According to LAK on r²SCAN geometries, a Ga atom (with a share of the trapped electrons; neighbours O at 1.88 and 1.89 Å; nearest metal Ga at 2.59 Å; 4.17 Å from the defect) at interstitial H (charge -1; as a hydroxyl; nearest metals Ga at 2.2 Å, Ga at 2.2 Å, Zn at 2.4 Å, Ga at 2.9 Å and Ga at 3.1 Å) in non-crystalline Ga-Zn oxide of metal composition Ga:Zn = 2:1 (remark: such values missed their lab check; a learned potential made the glass; metals trap two of the electrons) has a quadrupole coupling C_Q of ⁷¹Ga of 51.9 MHz and a field-gradient asymmetry η of 0.60.

At the r²SCAN+rVV10 level, an adatom of Ni on the S face on free-standing monolayer WSSe (Janus 2H) (remark: not checked against measurements) shows a binding energy of the free neutral atom to the sheet (positive if bound) of 3.06 eV.

At the r²SCAN+rVV10 level, a single Bi adatom at an A step (with a square microfacet) of Cu(111) (remark: this method missed its lab check on metal adatoms) shows an adsorption energy at the step's foot, from the free atom (negative if bound) of -3.895 eV.

According to HSE06 ΔSCF on r²SCAN+rVV10 geometries, a Si atom (bonded to 2 F, and to O of the surface) of intact adsorbed SiF2 on a-HfO2 with OH coverage of 6.7 nm⁻² (adsorbate coverage of 0.84 per nm²) (remark: its lab check passed, but had no case like this; one small patch, and a learned potential made the glass) has a core-level Si 2p3/2 binding energy (from the vacuum level of the adsorbate-free surface, calibrated to one measured line) of 106.83 eV.

According to DD-r²SCAN, the complex formed by Al-site Hf and a H interstitial defect in corundum (Al2O3) (total magnetic moment 0 μB for q = +2 and 1 μB for q = +1, metastable configuration at q = +1) (remark: one charge is never the lowest (negative U); the pair isn't bound at some charges; from an extrapolated curve; such barriers missed their lab check, and real ones can be far lower) has a classical capture barrier from the configuration-coordinate curves (electron capture at charge +2) of 0.34 eV.

At the r²SCAN + transition-state theory with r²SCAN vibrations level, a vacant Si site on the Si-terminated (10-11) facet of NbSi2 in the C40 structure (outermost atoms shifted to the lowest-energy configuration found without enlarging the as-cut cell) (remark: this method missed its lab check on pure metals' adatoms; its lowest form is 2 × Si vacancy plus Si adatom; a lower path may exist; this form of the face wouldn't be stable in equilibrium) shows a log10 of the defect's own diffusion coefficient in cm²/s at 300 °C (along [010]) of -11.3, a log10 of the surface mass-transport diffusivity δD in cm³/s at 100 °C (along [010], stoichiometric crystal) of -28.7, a log10 of the surface mass-transport diffusivity δD in cm³/s at 300 °C (along [010], stoichiometric crystal) of -22.1 and a log10 of the surface mass-transport diffusivity δD in cm³/s at 400 °C (along [010], stoichiometric crystal) of -20.3.

At the r²SCAN level, a Ga atom (bonded to 4 O; 3.66 Å from the defect) at interstitial H (charge +1; as a hydroxyl; nearest metals Zn at 2.4 Å, Ga at 2.5 Å, Zn at 2.5 Å, In at 2.9 Å and In at 3.1 Å) in amorphous In-Ga-Zn-O (In:Ga:Zn = 3:2:1) (remark: not checked against measurements; a learned potential made the glass; without the cell's charged background, about 0.2 eV higher per unit of positive charge; with the core hole its sign may differ) shows an initial-state Ga 1s binding-energy shift (relative to its element's mean in the defect-free film) of -0.10 eV and an initial-state Ga 1s binding-energy shift (relative to the same atom without the defect) of -0.07 eV.

According to DD-r²SCAN, Al-site Ni in rhombohedral perovskite AlLaO3 (lowest-energy configuration for each charge state) (remark: rough, as the host's stress is far from linear; not checked against measurements) has a pressure coefficient of the transition level's height above the valence band (0/-1) of 33 meV/GPa and a pressure coefficient of the transition level's depth below the conduction band (0/-1) of -41 meV/GPa.

At the LAK on r²SCAN+rVV10 geometries level, arsenic-doped 2H-MoS2 (P63/mmc) at a doping level of 5.8×10²⁰ atoms/cm³ (1.56% S-site substitution) (periodically doped bulk layered solid, neutral dopants, cell held at the pristine r2SCAN+rVV10 size and shape, no spin-orbit interaction) (remark: the same calculation in HSE06 missed its lab check) shows a calculated change in the band gap on doping (between the host-like band edges) of -0.046 eV.

At the r²SCAN level, In-Gd co-doped h-BN-like AlN (12.5% In, 12.5% Gd of cation sites), constrained to be planar (unstressed, disorder represented by a single Al36In6Gd6N48 quasirandom cell) (remark: not checked against measurements) shows an energy relative to the wurtzite phase of 282.1 meV per formula unit.

According to r²SCAN on HSE06 geometries, O-site S in α-quartz GeO2 [P3_121] (charge +1, spin 1/2, about C1 symmetry, nucleus: O with 2 Ge at 1.74 to 1.75 Å, 2.94 Å from the atom with the most spin) (remark: a lower, rearranged state exists; in a test radical the isotropic part was over 25% off the all-electron value) has an isotropic ¹⁷O hyperfine coupling a of -2.73 MHz and an axial ¹⁷O hyperfine coupling b (A∥ = a + 2b) of -5.04 MHz.

At the r²SCAN level, a K interstitial defect in FeSi-type RuSi (remark: the guest may have taken a host atom's site) shows a distance from the K atom to its nearest neighbour, Ru (charge +1) of 2.42 Å and a distance from the K atom to its nearest neighbour, Ru (charge 0) of 2.42 Å.

According to r²SCAN+rVV10, the Ir(111)/Pca2_1-Hf0.5Zr0.5O2(111)/Ir(111) junction in short circuit (6 cation planes thick, ordered alloy, fcc Ir strained to fit the film, abrupt single-domain model, polarization counted from cubic fluorite, with 1/2 N added for each outermost cation at its top interface, polarized away from the top interface) (remark: not checked against measurements) has a shift of the top interface's electron barrier from the stoichiometric interface's of 0.69 eV.

At the level of a mean-field microkinetic model on optB88-vdW//rev-vdW-DF2 (worse than guessing on published processes), thermal ALD of ScSi on Sc/Si-terminated ScSi(010) (axes c < a < b) from Sc(N(CH3)2)3, then SiH3N(CH3)2 (doses: 10 Pa for 2 s then 100 Pa for 10 s, with 5 s purges) (remark: this model missed its lab check; the model has no silicide that is richer in Si; growth from the precursor alone may be false; the model has no sink for the precursor's carbon, so any that stays limits growth; saturation is unsure, as dense layers rebuild the surface; no growth of ScSi, with solid C favoured; that may be false, as this functional puts deposition too far uphill) shows a net Sc growth per cycle (200 °C) of 0.00 atoms/nm², a net Sc growth per cycle (300 °C) of 0.00 atoms/nm² and a net Sc growth per cycle (400 °C) of 0.00 atoms/nm².

According to RPBE//rev-vdW-DF2, the reaction HCOOH* → COOH* + H* on Ru(0001) precovered with 4.9 C2H5 per nm² (1.02 nm² cell) (remark: the layer has a lower arrangement that the search missed; the search may have missed a lower arrangement of the layer; the barrier may be far too high, as the top wasn't joined to the reactant; no saddle, as the path falls straight to the products) has an energy of the proposed path's top above the separately adsorbed products of 1.05 eV.

According to HSE06+D3(BJ), the oxygen vacancy with an added hydrogen atom near the interface of amorphous HfO2 deposited on monolayer MoS2 (at a depth of 1.1 Å in amorphous HfO2 from interface 1) (remark: one site in one model; one charge is only metastable; includes a wider rearrangement of the stack; its depth differs with its charge; this method missed its lab check) has a transition level above valence band of monolayer MoS2 (+1/-2) of 2.44 eV, a transition level above valence band of monolayer MoS2 (-1/-2) of 2.38 eV and a transition level above valence band of monolayer MoS2 (-2/-3) of 2.81 eV.

According to r²SCAN molecular dynamics, one impact of a neutral 75 eV Ar atom on Cl-terminated Si(100)-(2×1) (one Cl per dimer atom) (incident along the surface normal, aim point 0.1 Å from the topmost Si, trajectory 0.75 Å from Cl (1.9 Å above the top) and 0.10 Å from a top Si, T = 0 K, depth measured down from the topmost host atom (negative above)) (remark: one trajectory, not a mean) has a depth of the projectile (at 19.6 fs) of -2.34 Å, a depth of the projectile (at 24.5 fs) of -1.88 Å, a depth of the projectile (at 63.1 fs) of -0.39 Å, a depth of the projectile (at 176 fs) of -1.65 Å, a depth of the projectile (at 296 fs) of -3.57 Å and a depth of the projectile (at 392 fs) of -5.49 Å.

According to r²SCAN+rVV10, an isolated Bi adatom at the B-type step (triangular microfacet) on Hf(0001) (remark: this method missed its lab check on metal adatoms; the slab's magnetism may be an artefact) has an adsorption energy at the step's foot, from the free atom (negative if bound) of -4.780 eV.

At the r²SCAN level, O-site Te in wurtzite ZnO (total spin moment of 0 μB in the +6 charge state and 1 μB in the +5 charge state) (remark: the same atoms are lower as another defect; it has rearranged away from the named sites; one charge is never the lowest (negative U); an unsure charge correction) shows a mass-weighted displacement ΔQ between the charge states (+6/+5) of 15.71 amu^½ Å and a largest displacement of an atom between the charge states (+6/+5) of 1.14 Å.

According to r²SCAN with HSE06 band edges, W on In's site in InAl3As4 [P-43m] (an ordered alloy, in the growth that favours it most, with chemical potentials relative to the elements of 0 eV for W and -0.62 eV for In) (remark: an unsure finite-size correction; not checked against measurements) has a formation energy with Fermi level at valence band top (charge -3) of 10.10 eV.

According to r²SCAN on HSE06 geometries, the complex formed by O-site S and Si-site Sn in quartz (SiO2) [P3_221] (charge +1, spin 1/2, about C1 symmetry, nucleus: O with 1 Si at 1.62 Å and 1 Sn at 1.91 Å, 3.04 Å from the atom with the most spin) (remark: in a test radical the isotropic part was over 25% off the all-electron value) has an isotropic ¹⁷O hyperfine coupling a of -9.38 MHz and an axial ¹⁷O hyperfine coupling b (A∥ = a + 2b) of -6.82 MHz.

According to r²SCAN+rVV10, one N2 molecule in TiO2 glass (lowest-energy interstitial site of one cell, centre 2.24 Å from the nearest pristine host atom, shortest contact with the host N···Ti 2.36 Å, static configuration) (remark: a learned potential made the glass; bonds of the glass change) has a Bader charge of the molecule of -0.08 e, a bond length in the molecule of 1.110 Å, a largest displacement of an atom of the glass of 0.51 Å, a strain energy of the glass of 0.62 eV and a strain energy that stays once the gas is removed of 0.07 eV.

According to r²SCAN ΔSCF, the O atom (of those within 4 Å) whose 1s level changes most at an O vacancy holding two H (charge 0) in amorphous In2O3 (remark: not checked against measurements; a learned potential made the glass; some sites aren't minima in HSE06; some sites include a lasting rearrangement of the glass) has a core-level O 1s binding-energy shift (relative to its element's mean in the defect-free film, mean over 7 sites) of -0.04 eV, a core-level O 1s binding-energy shift (relative to its element's mean in the defect-free film, lowest of 7 sites) of -0.33 eV, a core-level O 1s binding-energy shift (relative to its element's mean in the defect-free film, highest of 7 sites) of 0.25 eV, a scatter (1σ) of the core-level O 1s binding-energy shift (over 7 sites) of 0.22 eV, a core-level O 1s binding-energy shift (relative to its element's mean in the defect-free film, mean over the 3 sites where it's bonded to 3 In) of -0.24 eV and a core-level O 1s binding-energy shift (relative to its element's mean in the defect-free film, mean over the 4 sites where it's bonded to 4 In) of 0.12 eV.

At the HSE06 (relaxed in HSE06) level, interstitial O in amorphous Ga2O3 (at a site where it rests at charge 0 as a peroxide ion, with O bonded to Ga at 1.93 Å, Ga at 1.95 Å, and O bonded to Ga at 1.93 Å) (remark: a learned potential made the glass; not checked against measurements, and a related check on crystals missed; one site in one model; includes a lasting rearrangement of the glass) shows an effective correlation energy U of -0.69 eV.

At the HISS level, Cl on O's site in amorphous In-Zn oxide (In:Zn = 1:1) (remark: a learned potential made the glass; not checked against measurements; some sites trap no further electrons; some of its traps are shallow in r2SCAN, and may ionise in a larger cell) shows a standard deviation over sites of the transition level (+1/-1) of 0.28 eV.

At the r²SCAN on r²SCAN+rVV10 geometries level, a surface Co atom (bonded to 7 Si, and to Si of the adsorbate; 0.4 Å below the adsorbate-free surface's top heavy atom) beside reacted SiBr4 (split into Br2Si (on Co and Si) and 2 × Br (on Co and Si)) on bare CoSi2(111), ending in a Si-Co-Si trilayer (coverage 0.91 per nm²) (remark: other products may be lower) shows a Bader charge of Co (ground state) of -1.06 e and a Bader charge of Co (with the core hole, counting its charge) of -0.77 e.

According to vdW-DF2, Si(OEt)4 adsorbed on bare Ta(110) (coverage 0.81 per nm², intact) (remark: at best metastable, as a reacted form is lower in r2SCAN+rVV10) has a shortest bond from adsorbate O to surface Ta of 2.14 Å.

At the r²SCAN level, an O atom (bonded to 2 Ga and 2 Zn; 3.93 Å from the defect) at interstitial H (charge -1; as H on metal; nearest metals Zn at 1.6 Å, Zn at 1.8 Å, Ga at 3.1 Å, Ga at 3.2 Å and Zn at 3.3 Å) in non-crystalline Ga-Zn oxide of metal composition Ga:Zn = 1:1 (remark: such values missed their lab check; a learned potential made the glass; usually not the lowest form at this charge) shows a quadrupole coupling C_Q of ¹⁷O of 3.31 MHz and a field-gradient asymmetry η of 0.27.

At the r²SCAN+rVV10 level, a surface N atom (bonded to 2 H and Ga, and to Mo of the adsorbate; donating an H bond to N; level with the adsorbate-free surface's top heavy atom) beside intact adsorbed MoO2Cl2 on GaN(10-10), with one NH2 on each top Ga and one H on each top N (coverage 1.01 per nm²) shows a bond length N-H of 1.02 Å, a bond length N-Ga of 1.93 Å, a bond length N-Mo (to the adsorbate) of 2.22 Å and a hydrogen-bond length from H to its acceptor (donated to N) of 2.26 Å.

According to transition-state theory with Eckart tunneling on PW6B95-D3(BJ)//ωB97X-D3(BJ), the gas-phase ligand exchange GaF3 + SiCl4 → GaClF2 + SiCl3F (remark: not checked against measurements; overstated, as the saddle lies below the reactants) has a log10 of the rate constant in cm³ molecule⁻¹ s⁻¹ (100 °C, high-pressure limit) of -12.9, a log10 of the rate constant in cm³ molecule⁻¹ s⁻¹ (200 °C, high-pressure limit) of -13.1, a log10 of the rate constant in cm³ molecule⁻¹ s⁻¹ (300 °C, high-pressure limit) of -13.3 and a log10 of the rate constant in cm³ molecule⁻¹ s⁻¹ (400 °C, high-pressure limit) of -13.4.

According to DD-RSH-CAM, Sn-site Ru in inverse spinel SnZn2O4 [P4_122] has an emission width at 300 K (hole capture at charge 0) of 0.61 eV.

According to RPBE//rev-vdW-DF2, Ir(CH2CHCH2)(CO)3 on the (211) surface of iridium precovered with 2.2 CH2CHCH2 species per nm² (A = 1.82 nm²) (remark: the same calculation in rev-vdW-DF2 missed its lab check on clean surfaces; it may split as it lands) has an adsorption energy (negative if bound) of -0.72 eV.